First-principles data

Task: estimate the r2SCAN+U+rVV10 result for triclinic FeTa2F12 in P-1.
Answer: F_vib(50 K) 54 meV/atom, F_vib(100 K) 51 meV/atom, F_vib(200 K) 37 meV/atom, F_vib(298 K) 14 meV/atom, F_vib(600 K) -95 meV/atom and F_vib(1000 K) -296 meV/atom

Q: What does r2SCAN+rVV10 give for rhombohedral HgAsP in R3m?
A: The F_vib(50 K) is 26 meV/atom, the F_vib(100 K) is 16 meV/atom, the F_vib(200 K) is -15 meV/atom, the F_vib(298 K) is -57 meV/atom, the F_vib(600 K) is -228 meV/atom and the F_vib(1000 K) is -513 meV/atom.